When tetragonal RhPt12Cu3 (P4/mmm) is calculated with r2SCAN, the net magnetic moment μ is 0.14 μB/atom.
When TlAlP4O12 (C2/m) is calculated with r2SCAN, the formation energy from the elements is -2.40 eV/atom.
We ran r²SCAN+rVV10 shifted to the HSE06 gap on triclinic AuSe2Br6 (P-1) and found that its refractive index n (λ → ∞) is 3.06, its electronic dielectric constant is 9.33, its RI at 589 nm is 2.79, its long-wavelength Δn is 1.502, its 589 nm birefringence is 1.320 and its absorption threshold for vertical transitions at α = 1 μm⁻¹ is 1.02 eV.
When monoclinic Ba2Pt3O8 (C2/m) is calculated with r2SCAN, the band gap pressure coefficient is 10.9 meV/GPa, the calculated hydrostatic deformation potential of the gap (dE_g/dlnV) is -1.24 eV, the calculated slope of the minimum direct gap vs. ln(V/V_0) is -1.61 eV and the bulk modulus under hydrostatic loading is 114 GPa.
When monoclinic Sc3Zr2TiN6 (C2/m) is calculated with r2SCAN, the imaginary part of the interband dielectric function at 0.5 eV is 28, the imaginary part of the interband dielectric function at 0.75 eV is 11, the imaginary part of the interband dielectric function at 1 eV is 9.2, the imaginary part of the interband dielectric function at 1.25 eV is 5.1, the imaginary part of the interband dielectric function at 1.5 eV is 3.5 and the imaginary part of the interband dielectric function at 2 eV is 1.4.
We ran r2SCAN on tetragonal Zr10VBi5 (I422) and found that its slope of ln(magnetic moment) vs. ln(volume) is 2.26 and its bulk modulus under hydrostatic loading is 104 GPa.
We ran r2SCAN on tetragonal YPd3B (P4mm) and found that its Y-4d N(E_F) per eV per Y atom is 0.25, its Pd-4d N(E_F) per eV per Pd atom is 0.078 and its B-2p N(E_F) per eV per B atom is 0.23.
We ran r²SCAN+U on orthorhombic LiCoP3O9 (P2_12_12_1) and found that its formation energy relative to the convex hull is 0.0 meV per atom and its mass density is 3.26 g/cc.
We ran r2SCAN on β-TaON (P21/c) and found that its bulk elastic modulus is 292 GPa.
When orthorhombic Pa2H2Te3 (Immm) is calculated with r2SCAN, the formation energy from the elements is -0.85 eV/atom.
When orthorhombic Y5In2Si (Pbam) is calculated with r2SCAN, the mean Y Bader volume is 19.4 Å^3, the mean In Bader volume is 42.3 Å^3 and the mean Si Bader volume is 38.6 Å^3.
We ran r2SCAN on rhombohedral YScO2 (R-3m) and found that its Y 4d PDOS per atom integrated over occupied states is 1.3, its band center ε_4d − E_F of occupied Y states is -5.51 eV, its Sc 3d PDOS per atom integrated over occupied states is 1.5, its band center ε_3d − E_F of occupied Sc states is -2.49 eV, its O 2p PDOS per atom integrated over occupied states is 4.9 and its band center ε_2p − E_F of occupied O states is -5.37 eV.
We ran r2SCAN on Mg3HfPt12 (P4/mmm) and found that its plasma frequency is 4.65 eV, its root mean square (RMS) electron velocity on the Fermi surface is 4.09 ×10⁵ m/s, its ρ_0 × λ is 10.3 ×10⁻¹⁶ Ω m², its ħω_p,min is 3.83 eV, its largest principal value of ω_p is 5.01 eV and its best-axis ρλ is 8.78 ×10⁻¹⁶ Ω m².
When hexagonal YNiIn (P-62m) is calculated with r2SCAN, the ε′(633 nm) is 2.5 and the dielectric loss factor ε″ at 633 nm wavelength is 18.
We ran r²SCAN+U on ZnMn2SnO6 (R3) and found that its rigidity modulus is 64.1 GPa, its Young's modulus of elasticity is 171 GPa, its Poisson's coefficient ν is 0.34, its mass density is 5.96 g/cc, its bulk modulus under hydrostatic loading is 170 GPa and its universal anisotropy factor A_U is 0.62.
We ran r²SCAN+U on triclinic NiW3(PO4)6 (P1) and found that its C11 is 127 GPa, its C12 is 20.5 GPa, its C13 is 45.7 GPa, its C22 is 121 GPa, its C23 is 43.3 GPa and its C33 is 77.6 GPa.
When tetragonal Y2Ga9Sn (P4/mmm) is calculated with r2SCAN, the formation energy from the elements is -0.25 eV/atom.
We ran HSE06 on trigonal KLiRuCl6 (P-31c) and found that its calculated E_gap is 1.78 eV.
When tetragonal Zr2Ni2Sn (P4_2/mnm) is calculated with r2SCAN, the unscreened Drude plasma frequency ħω_p is 2.44 eV, the smallest eigenvalue of the unscreened plasma frequency tensor is 2.20 eV, the lowest bulk plasmon energy is 16.32 eV, the opaque-surface solar absorptance α_sol is 43 %, the T_lum (film thickness 10 nm) is 19 % and the spectral extent of optical hyperbolicity is 0.00 eV.
When Cs2Pt3USe6 (Fmmm) is calculated with r²SCAN+rVV10, the conduction-band effective mass along a is 1.0 mₑ, the effective electron mass in the c direction is 1.6 mₑ and the effective mass of electrons along the crystallographic b axis is 19 mₑ.
When orthorhombic Ba2SiS4 (Pnma) is calculated with r²SCAN+rVV10, the bulk modulus under hydrostatic loading is 40.9 GPa.
When tetragonal Mg2Ir3PtSi4 (P-4m2) is calculated with r2SCAN, the imaginary part of the interband dielectric function at 0.5 eV is 43, the imaginary part of the interband dielectric function at 0.75 eV is 43, the imaginary part of the interband dielectric function at 1 eV is 42, the imaginary part of the interband dielectric function at 1.25 eV is 33, the imaginary part of the interband dielectric function at 1.5 eV is 29 and the imaginary part of the interband dielectric function at 2 eV is 21.
When La8CoPd2 (C2/m) is calculated with r2SCAN, the La 5d PDOS per atom integrated over occupied states is 2.2, the band center ε_5d − E_F of occupied La states is -1.29 eV, the La 4f PDOS per atom integrated over occupied states is 0.1, the band center ε_4f − E_F of occupied La states is -1.32 eV, the Co 3d PDOS per atom integrated over occupied states is 7.9 and the band center ε_3d − E_F of occupied Co states is -1.69 eV.
We ran r²SCAN shifted to the HSE06 gap on monoclinic Ca2Sb2O2Se3 (C2/m) and found that its calculated energy difference ΔE (absorption onset minus band gap) is 0.46 eV, its absorption threshold for vertical transitions at α = 10 μm⁻¹ is 1.83 eV and its η_max of an ideal 0.5 μm thick solar cell (direct transitions only) is 13.7 %.
When hcp Re (P63/mmc) is calculated with r2SCAN, the plasma frequency is 7.27 eV, the root mean square (RMS) electron velocity on the Fermi surface is 6.49 ×10⁵ m/s, the ρ_0 × λ is 6.50 ×10⁻¹⁶ Ω m², the ħω_p,min is 6.98 eV, the largest principal value of ω_p is 7.82 eV and the best-axis ρλ is 5.71 ×10⁻¹⁶ Ω m².
When orthorhombic ordered ScHf0.25Zr0.75 (Pmn2_1) is calculated with r2SCAN, the volume is 23.8 Å3/atom.
We ran r2SCAN on monoclinic CuAu2F12 (C2/c) and found that its size of the spin moment per copper atom with spin-orbit interaction included is 0.78 Bohr magnetons and its total spin magnetic moment with spin-orbit coupling is 1.00 μB per formula unit.
We ran r2SCAN on Ru-99 Mossbauer data on triclinic CuRuO(AsO4) (P-1) and found that its average isomer shift relative to Ru metal is -0.56 mm/s.
We ran r2SCAN on cubic Co2HfGe (Fm-3m) and found that its λ at the reflectance dip is 440 nm and its reflectivity at the dip is 43 %.
When tetragonal InGaSn5 (P4/mmm) is calculated with r2SCAN, the resistivity–mean free path product along the worst axis is 11.0 ×10⁻¹⁶ Ω m².
We ran r2SCAN on hexagonal Zr6Al2P (P-62m) and found that its unscreened Drude plasma frequency ħω_p is 2.93 eV, its smallest eigenvalue of the unscreened plasma frequency tensor is 2.03 eV, its lowest bulk plasmon energy is 16.71 eV, its −ε_1/ε_2 at 633 nm is 0.24, its opaque-surface solar absorptance α_sol is 45 % and its T_lum (film thickness 10 nm) is 32 %.
We ran r2SCAN on monoclinic Au2F5 (C2/c) and found that its electron effective mass at 5° from the a axis is 0.38 mₑ, its effective mass of electrons along the crystallographic b axis is 5.2 mₑ and its effective electron mass at 5° to the ab-plane normal is 9.1 mₑ.